Calculated properties

an extra Ti atom in amorphous HfO2, charge +4, Fermi level at mid-gap, mean over cells' lowest sites by r²SCAN+rVV10 on r²SCAN geometries (remark: not checked against measurements; a learned potential made the glass) -> formation energy in the Ti-rich limit (bulk Ti reference) -3.49 eV, formation energy with μ_Ti set to the energy of an isolated Ti atom -8.36 eV
Si vacancy with 4 added H atoms near the Si4O5N2/Si(001) interface, located in Si, interface 1 at a distance of 3.4 Å by DFT-r2SCAN (remark: one site in one model; a nearby site is lower; a lower state of another sort isn't counted; not checked against measurements) -> binding energy w.r.t. 4 gas-phase H atoms (positive when bound), Fermi level at the conduction band edge of Si 12.50 eV
interstitial O2 in amorphous In-Ga-O (In:Ga = 2:1), at a site beside a void where it rests at charge 0 as a triplet O2 molecule, with O bonded to In at 2.33 Å, In at 2.52 Å, and O bonded to In at 2.64 Å, In at 2.65 Å by HISS (remark: a learned potential made the glass; not checked against measurements, and a related check on crystals missed; one site in one model) -> (-/2-) level's depth below the conduction band minimum 1.50 eV
cubic Y2O3 in Ia-3, #206, Al dopant on an Y site next to the O vacancy, charge -1, spin 1/2, on the Y site with 6 O at a mean 2.28 Å, about C1 symmetry, nucleus: O with 4 Y at 2.25 to 2.31 Å, 4.16 Å from the atom with the most spin by DFT-HSE06 -> a_iso(¹⁷O) -7.10 MHz, ¹⁷O anisotropic hfi parameter (A∥ − a)/2 -1.52 MHz, ¹⁷O nuclear quadrupole coupling e²Qq/h -0.79 MHz, EFG asymmetry (Vxx − Vyy)/Vzz 0.43, integrated spin magnetization in the atom's Voronoi volume 0.025 electrons, atomic s spin population ρs (PAW sphere) 0.001 electrons
tetragonal Pt2Si in I4/mmm, #139, brittle cleavage parallel to the (001) crystallographic plane, cleaved with a step, in-plane cell dimensions 5.58 × 5.58 Å by DFT-r2SCAN (remark: not checked against measurements) -> relaxed work of separation W_sep for the lowest-energy structure found with r2SCAN (both surfaces combined) 3.07 J m⁻²
the gas-phase oxidative addition RhCl(CO) + HF → RhHClF(CO) by ωB97X-D3(BJ) -> Hirshfeld partial charge on Rh in the reaction product 0.52 e
polar dissociation of an isolated MoF2Cl4 molecule to MoFCl4⁺ and F⁻ by electron impact by CCSD(T)//ωB97X-D3(BJ) (remark: not checked against measurements; some of this molecule's thresholds have a large triples correction) -> thermodynamic threshold (T = 0 K) 8.84 eV
aqueous acid attack by H3O⁺ on cluster-modeled WO3 (WO2(OH)-OWO2OH) with hydrolytic W-O bond rupture, explicit solvation by 2 extra waters, 1 molar etchant, hydrolytic mechanism by ωB97M-V/C-PCM//B3LYP-D4 (remark: this method missed its lab check; includes the metal's uptake of water; the metal may hold too few waters; forms with a further bridge, which can be much lower, were left out) -> G_rel of the reactant complex (RC) at 25 °C, with the infinitely separated reactants set to zero -34.0 kJ/mol, Gibbs energy ΔG of the post-reactive complex relative to the reactants at infinite separation (25 °C) 10.1 kJ/mol
clean W(110) surface after addition of 10.6 Cl/nm², recoil ejection of WCl from the surface, 10.86 eV center-of-mass recoil of WCl along the outward normal, with its W atom 2.38 Å below the highest atom and 10 W-W bonds to the substrate, cell area 0.85 nm², T = 0 K, one trajectory by r²SCAN molecular dynamics -> Δz of WCl at 16.95 fs 0.510 angstrom, Δz of WCl at 35.48 fs 1.04 angstrom, Δz of WCl at 55.93 fs 1.56 angstrom, Δz of WCl at 77.99 fs 2.03 angstrom, Δz of WCl at 106 fs 2.52 angstrom, Δz of WCl at 141.72 fs 3.03 angstrom
ordered Hf0.5Zr0.5O2 in P-1, #2, Sc dopant on a Hf site, atomically ordered alloy by DD-RSH-CAM (remark: this charge state isn't settled) -> nearest-neighbor Sc-O distance (charge state +3) 2.04 angstrom, off-centre displacement of the Sc atom at charge +3 0.32 angstrom, nearest-neighbor Sc-O distance (charge state +2) 2.02 angstrom, off-centre displacement of the Sc atom at charge +2 0.35 angstrom
HF attack on an Al(OH)F(H2O)-NHAl(OH)2(H2O) cluster representing AlN with Al–N bond rupture in aqueous medium, 1 M etchant, 3 more waters treated explicitly, bond from the metal to the incoming group forms first by B3LYP-D4/C-PCM (remark: this method missed its lab check; the metal has fewer neighbors than in many solids, so may react far more easily than its film; the metal may hold too few waters; ωB97M-V's barriers on metals are below measured ones; forms with a further bridge, which can be much lower, were left out) -> Gibbs free energy rise ΔG (25 °C, between the two barrier-defining points of ωB97M-V) 53.6 kJ/mol
amorphous Ga-Zn oxide (Ga:Zn = 2:1), Zn atom (bonded to 4 O; 2.09 Å from the defect) at an O vacancy with one H 3.5 Å away (charge -1; as H on metal; the missing O was bonded to 2 Ga and 1 Zn; the metals nearest to the vacant site are Ga at 1.3 Å, Ga at 1.8 Å, Zn at 2.1 Å, Ga at 3.2 Å and Ga at 3.5 Å) by HSE06 on r²SCAN geometries (remark: such values missed their lab check; a learned potential made the glass; metals trap two of the electrons) -> nuclear quadrupole coupling constant C_Q of ⁶⁷Zn -18.7 MHz